Calculated properties

r2SCAN predicts that the (0001) surface of D019 WCo3 [P63/mmc] (ending in WCo3 over WCo3) has an E$_{vac}$ − E$_{F}$ of 5.04 eV.

r2SCAN gives the (100) face of orthorhombic intermetallic SrMg$_{4}$Pd [Pmma] (top layer Mg, then SrMgPd) an E$_{vac}$ − E$_{F}$ of 3.25 eV.

r2SCAN predicts that the (101) face of MnP-type NiGe (top layer Ge, then Ge and 2 Ni) has an E$_{vac}$ − E$_{F}$ of 4.94 eV.

r2SCAN gives the (130) face of orthorhombic intermetallic Cu$_{3}$Sn [Cmcm] (top layer a half-occupied layer of Sn, then Cu) an E$_{vac}$ − E$_{F}$ of 4.47 eV.

r2SCAN predicts that the (112) face of tetragonal intermetallic SrAuZn$_{3}$ [I4mm] (top layer Au, then SrZn$_{2}$) has an E$_{vac}$ − E$_{F}$ of 3.42 eV.

r2SCAN predicts that the (100) face of orthorhombic dysprosium chromium boride (DyCrB$_{4}$) [Pbam] (top layer B (out of DyCrB$_{2}$), then B, DyCrB (out of DyCrB$_{2}$) and B) has an E$_{vac}$ − E$_{F}$ of 4.40 eV.

r2SCAN predicts that the (110) surface of ScB12 [Fm-3m] (ending in half a plane of ScB2 over 5 B) has an E$_{vac}$ − E$_{F}$ of 4.00 eV.

r2SCAN gives the (010) face of orthorhombic calcium vanadium oxide (CaV$_{4}$O$_{10}$) [Pmm2] (top layer a half-occupied layer of O, then VO) an E$_{vac}$ − E$_{F}$ of 6.81 eV.